Calculations on the band of the rock of CH3 bonded to two Al (the lower in wavenumber of 2 such; one mode per cell) at the reacting site after the step O-SiMe3* + Al2Me6 → O-Al2Me5* + SiMe4 (earlier: SiMe3(NMe2) binds at O-H and loses NMe2 as HNMe2) on (101) surface of α-cristobalite SiO2 with 4.9 Q³ silanols/nm² (1.6 nm² cell) with DFT (PBEsol) (remark: not checked against measurements; the product may have lower forms) yield an absolute IR intensity A per cell (E-field perpendicular to the surface) of 43 km/mol.

With DFT (PBEsol), we obtain for the band of the antisymmetric Si-C stretch of CH3 bonded to Si (one mode per cell) at the reacting site after the step O-H* + O-SiMe2(NMe2)* → (O)2SiMe2* + HNMe2 (earlier: SiMe2(NMe2)2 binds at O-H and loses NMe2 as HNMe2) on hydroxylated α-Al2O3(0001), with 15.3 bridging OH per nm² (1.4 nm² cell) (remark: not checked against measurements; the product may have lower forms; rough, from few k-points) an in-plane IR intensity per cell (x + y) of 110 km/mol.

Calculations on the band of the antisymmetric N-C stretch of CH3 bonded to N (one mode per cell) at the reacting site after the step SiMe3(NMe2) → SiMe3* + NMe2* on bare Ge(100), with buckled dimers (p(2×2)) (1.3 nm² cell) with DFT (PBEsol) (remark: not checked against measurements; the product may have lower forms; rough, from few k-points) yield an in-plane IR intensity per cell (x + y) of 180 km/mol.

With DFT (PBEsol), we obtain for the band of the antisymmetric Mo-C stretch of CH2 bonded to three Mo (one mode per cell) at the reacting site after the step Me* → CH2* + H* (earlier: Me is adsorbed alone) on bare Mo(110) (1.1 nm² cell) (remark: not checked against measurements; the product may have lower forms) an absolute IR intensity A per cell (E-field perpendicular to the surface) of 0.1 km/mol.

Calculations on the band of the wag of CH2 bonded to C and two Ru (the lower in wavenumber of 2 such; one mode per cell) at the reacting site after the step Et* → CH2=CH2* + H* (earlier: Et is adsorbed alone) on clean Ru(0001) (1.0 nm² cell) with r²SCAN+rVV10 (remark: not checked against measurements; the product may have lower forms) yield an absolute IR intensity A per cell (E-field perpendicular to the surface) of 0.7 km/mol.

With r²SCAN+rVV10, we obtain for the band of the symmetric N-H stretch of NH2 bonded to two Hf (3 modes per cell) at the reacting site before the step N-H* + HfCl4 → N-HfCl3* + HCl on aminated m-HfO2(001) carrying 3.8 μ2-NH2 and 3.8 μ2-OH per nm² (1.1 nm² cell) (remark: not checked against measurements) an absolute IR intensity A per cell (E-field perpendicular to the surface) of 4.4 km/mol.

Calculations on the band of the O-H stretch of weakly hydrogen-bonded OH bonded to Si (2 modes per cell) at the reacting site after the step O-H* + SiMe3(NMe2) → O-SiMe3* + HNMe2 on Si0.5Ge0.5(100), with OH on each dimer's Si and H on its Ge, on alternate sides of the row (1.2 nm² cell) with rev-vdW-DF2 (remark: not checked against measurements; one random arrangement of the alloy; the product may have lower forms) yield an absolute IR intensity A per cell (E-field perpendicular to the surface) of 34 km/mol.

With rev-vdW-DF2, we obtain for the band of the skeletal bend at Al bonded to four O (the lower in wavenumber of 2 such; 4 modes per cell) at the reacting site after the step O-AlMe(OiPr)* + H2O → O-Al(OH)(OiPr)* + CH4 (earlier: AlMe2(OiPr) monomer binds at O-H and loses Me as CH4) on amorphous InGaZnO4 with 6.9 OH per nm² (1.2 nm² cell) (remark: not checked against measurements; one small patch, and a learned potential made the glass; the product may have lower forms) an absolute IR intensity A per cell (E-field perpendicular to the surface) of 23 km/mol.

Calculations on the band of the As-H stretch of AsH2 bonded to Ge (2 modes per cell) at the reacting site after the step AsH3(g) → AsH2* + H* (at the two atoms of one dimer (bare Ge and bare Ge)) on clean Si(001)-2×1, with its top two layers of Ge (2.4 nm² cell) with rev-vdW-DF2 (remark: not checked against measurements; the product may have lower forms) yield an absolute IR intensity A per cell (E-field perpendicular to the surface) of 3.8 km/mol.

Calculations on the band of the Al-F stretch of F bonded to Al and Mo (mixed with the Mo-F stretch of F bonded to Mo; the higher in wavenumber of 2 such; one mode per cell) at the reacting site after the step MoF6 → MoF5* + F* on clean Al(111) (1.1 nm² cell) with rev-vdW-DF2 (remark: not checked against measurements; the product may have lower forms) yield an absolute IR intensity A per cell (E-field perpendicular to the surface) of 0.7 km/mol.

Calculations on the band of the antisymmetric N-H stretch of weakly hydrogen-bonded NH2 bonded to Si (7 modes per cell) at the reacting site before the step N-H* + HfI4 → N-HfI3* + HI on β-Si3N4(0001) surface terminated with 6.0 NH2 and 6.0 NH per nm² (1.5 nm² cell) with DFT (PBEsol) (remark: not checked against measurements) yield an absolute IR intensity A per cell (E-field perpendicular to the surface) of 53 km/mol.

Calculations on the band of the antisymmetric C-H stretch of CH3 bonded to Si (the lower in wavenumber of 2 such; 5 modes per cell) at the reacting site after the step SiMe3(NMe2) → SiMe3* + NMe2* on bare (0001) surface of hexagonal La2O3 (1.2 nm² cell) with DFT (PBEsol) (remark: not checked against measurements; the product may have lower forms; rough, from few k-points) yield an in-plane IR intensity per cell (x + y) of 15 km/mol.